We ran LAK on r2SCAN geometries on an In atom (bonded to 5 O; to 4 O without the defect; 2.97 Å from the defect) at an O vacancy (charge +2; the missing O was bonded to 1 In and 1 Ga; nearest metals In at 2.4 Å, Ga at 2.5 Å, In at 3.0 Å, Ga at 3.3 Å and Zn at 3.3 Å) in low-density amorphous InGaZnO4 (4.75 g/cm³) (remark: such values missed their lab check, which had only other elements; a learned potential made the glass; includes a lasting rearrangement of the glass) and found that its ¹¹⁵In quadrupolar coupling constant C_Q is -257 MHz.